{"compound": "La₄PNSe₂", "space_group": "P2/m, No. 10", "method": "r2SCAN+rVV10", "reflectance at 450 nm [%]": 26, "reflectance at 550 nm [%]": 19, "reflectance at 633 nm [%]": 10, "reflectance at 650 nm [%]": 9}
{"compound": "Zr₆IrAl₂", "space_group": "P6̄2m, No. 189", "method": "DFT (r2SCAN)", "reflectance at 450 nm [%]": 55, "reflectance at 550 nm [%]": 51, "reflectance at 633 nm [%]": 54, "reflectance at 650 nm [%]": 53}
{"compound": "Pt₄Cu₂In₂B", "space_group": "I4/mmm, No. 139", "method": "DFT (r2SCAN)", "reflectance at 450 nm [%]": 54, "reflectance at 550 nm [%]": 51, "reflectance at 633 nm [%]": 47, "reflectance at 650 nm [%]": 47}
{"compound": "Sc₂RuZn₂", "space_group": "I4/mmm, No. 139", "method": "DFT (r2SCAN)", "reflectance at 450 nm [%]": 53, "reflectance at 550 nm [%]": 61, "reflectance at 633 nm [%]": 61, "reflectance at 650 nm [%]": 61}
{"compound": "PdRh2Te6", "space_group": "C2/m", "method": "r2SCAN+rVV10", "reflectance at 450 nm [%]": 56, "reflectance at 550 nm [%]": 57, "reflectance at 633 nm [%]": 53, "reflectance at 650 nm [%]": 53}
{"compound": "MnRh₂Al₃", "space_group": "P4/mmm, No. 123", "method": "DFT (r2SCAN)", "reflectance at 450 nm [%]": 47, "reflectance at 550 nm [%]": 49, "reflectance at 633 nm [%]": 51, "reflectance at 650 nm [%]": 51}
{"compound": "HfCu₄Al₈", "space_group": "I4/mmm, No. 139", "method": "DFT (r2SCAN)", "reflectance at 450 nm [%]": 60, "reflectance at 550 nm [%]": 64, "reflectance at 633 nm [%]": 65, "reflectance at 650 nm [%]": 65}
{"compound": "Sc₂CuGe₂", "space_group": "P4/mbm, No. 127", "method": "DFT (r2SCAN)", "reflectance at 450 nm [%]": 46, "reflectance at 550 nm [%]": 47, "reflectance at 633 nm [%]": 46, "reflectance at 650 nm [%]": 46}
{"compound": "Hf₃TiN₄", "space_group": "Pm3̄m, No. 221", "method": "DFT (r2SCAN)", "reflectance at 450 nm [%]": 75, "reflectance at 550 nm [%]": 91, "reflectance at 633 nm [%]": 91, "reflectance at 650 nm [%]": 91}
{"compound": "In₂SnAs₃", "space_group": "Imm2, No. 44", "method": "r2SCAN+rVV10", "reflectance at 450 nm [%]": 37, "reflectance at 550 nm [%]": 37, "reflectance at 633 nm [%]": 33, "reflectance at 650 nm [%]": 32}
{"compound": "MnZn₆", "space_group": "Fm3̄m, No. 225", "method": "DFT (r2SCAN)", "reflectance at 450 nm [%]": 64, "reflectance at 550 nm [%]": 65, "reflectance at 633 nm [%]": 65, "reflectance at 650 nm [%]": 66}
{"compound": "SrLaAg₂", "space_group": "P4/mmm, No. 123", "method": "DFT (r2SCAN)", "reflectance at 450 nm [%]": 41, "reflectance at 550 nm [%]": 48, "reflectance at 633 nm [%]": 54, "reflectance at 650 nm [%]": 54}
{"compound": "Ca2HfIr4Ge3", "space_group": "P-4m2", "method": "DFT (r2SCAN)", "reflectance at 450 nm [%]": 45, "reflectance at 550 nm [%]": 46, "reflectance at 633 nm [%]": 50, "reflectance at 650 nm [%]": 50}
{"compound": "Mg4Ag15In", "space_group": "P4/mmm", "method": "DFT (r2SCAN)", "reflectance at 450 nm [%]": 59, "reflectance at 550 nm [%]": 78, "reflectance at 633 nm [%]": 91, "reflectance at 650 nm [%]": 92}
{"compound": "Nb3Ru3Ge2Si", "space_group": "P31m", "method": "DFT (r2SCAN)", "reflectance at 450 nm [%]": 55, "reflectance at 550 nm [%]": 60, "reflectance at 633 nm [%]": 56, "reflectance at 650 nm [%]": 55}
{"compound": "CaPdBi", "space_group": "Pnma", "method": "DFT (r2SCAN)", "reflectance at 450 nm [%]": 41, "reflectance at 550 nm [%]": 38, "reflectance at 633 nm [%]": 34, "reflectance at 650 nm [%]": 33}
{"compound": "Y3Pd2AgIn3", "space_group": "P-62m", "method": "DFT (r2SCAN)", "reflectance at 450 nm [%]": 47, "reflectance at 550 nm [%]": 54, "reflectance at 633 nm [%]": 54, "reflectance at 650 nm [%]": 53}
{"compound": "Sr4Zn3", "space_group": "R-3m", "method": "DFT (r2SCAN)", "reflectance at 450 nm [%]": 54, "reflectance at 550 nm [%]": 55, "reflectance at 633 nm [%]": 60, "reflectance at 650 nm [%]": 61}
{"compound": "LaRh₆GeAs₃", "space_group": "P6̄m2, No. 187", "method": "DFT (r2SCAN)", "reflectance at 450 nm [%]": 51, "reflectance at 550 nm [%]": 54, "reflectance at 633 nm [%]": 52, "reflectance at 650 nm [%]": 52}
{"compound": "Sr3GeN", "space_group": "Pm-3m", "method": "r2SCAN+rVV10", "reflectance at 450 nm [%]": 27, "reflectance at 550 nm [%]": 20, "reflectance at 633 nm [%]": 14, "reflectance at 650 nm [%]": 12}
{"compound": "VW₅Mo₄", "space_group": "P4/mmm, No. 123", "method": "DFT (r2SCAN)", "reflectance at 450 nm [%]": 55, "reflectance at 550 nm [%]": 55, "reflectance at 633 nm [%]": 58, "reflectance at 650 nm [%]": 58}
{"compound": "Ba₂Mg₆Si₃", "space_group": "P6̄2m, No. 189", "method": "DFT (r2SCAN)", "reflectance at 450 nm [%]": 47, "reflectance at 550 nm [%]": 53, "reflectance at 633 nm [%]": 45, "reflectance at 650 nm [%]": 45}
{"compound": "Nb₂Co₂Al", "space_group": "P4/mbm, No. 127", "method": "DFT (r2SCAN)", "reflectance at 450 nm [%]": 60, "reflectance at 550 nm [%]": 59, "reflectance at 633 nm [%]": 60, "reflectance at 650 nm [%]": 60}
{"compound": "Rh₆Ir₂Pt", "space_group": "C2/m, No. 12", "method": "DFT (r2SCAN)", "reflectance at 450 nm [%]": 77, "reflectance at 550 nm [%]": 81, "reflectance at 633 nm [%]": 81, "reflectance at 650 nm [%]": 81}